Simulation summary

- kotoite-type Co3B2O6, calculated at 600 K: r2SCAN+U phonon frequency below which 50% of the heat is carried 77 cm⁻¹, phonon frequency below which 90% of the heat is carried 253 cm⁻¹
- tetragonal MgCsSb in P4/nmm, calculated at 300 K: r2SCAN+rVV10 phonon frequency below which 50% of the heat is carried 35 cm⁻¹, phonon frequency below which 90% of the heat is carried 93 cm⁻¹